DFT results

Compound & Space group & Case & Functional & Isomer shift δ at the Os site referred to the iridium-189 source [mm/s] & Os quadrupole coupling constant [mm/s] & V$_{zz}$(Os) [×10²¹ V/m²] & Os-site field-gradient asymmetry parameter \\
\hline
OsPdSb$_{2}$Ti$_{2}$ & I-42d & Mössbauer hyperfine parameters of 189Os & DFT-r2SCAN & -0.24 & 0.95 & 1.33 & 0.00 \\
B$_{4}$OsPu & Cmmm & Mössbauer hyperfine parameters of 189Os & DFT-r2SCAN & -0.05 & -4.35 & -6.11 & 0.85 \\
Tl2OsO2F4 & C2/m & 189Os Mössbauer spectrum & DFT-r2SCAN & -0.19 & -33.77 & -47.4 & 0.02 \\
LiNbO3-type LiO$_{3}$Os & - & Mössbauer hyperfine parameters of 189Os & DFT-r2SCAN & 0.04 & 1.13 & 1.59 & 0.00 \\
Ge$_{10}$Ho$_{5}$Os$_{4}$ & P4/mbm & Mössbauer hyperfine parameters of 189Os & DFT-r2SCAN & 0.18 & -6.74 & -9.47 & 0.76 \\
C$_{4}$OsSc$_{3}$ & C2/m & Mössbauer hyperfine parameters of 189Os & DFT-r2SCAN & -0.06 & 28.09 & 39.4 & 0.24 \\
OsSi2 & C2/m & 189Os Mössbauer spectrum & DFT-r2SCAN & 0.19 & -19.91 & -28.0 & 0.93 \\
B$_{4}$NdOs$_{4}$ & P4$_{2}$/n & Mössbauer hyperfine parameters of 189Os & DFT-r2SCAN & -0.15 & 12.96 & 18.2 & 0.64 \\
LaOs2Al2B & P4/mmm & 189Os Mössbauer spectrum & DFT-r2SCAN & 0.10 & -14.66 & -20.6 & 0.71 \\
KOsH2Cl8 & P-1 & 189Os Mössbauer spectrum & r2SCAN+rVV10 & 0.12 & -4.47 & -6.27 & 0.91 \\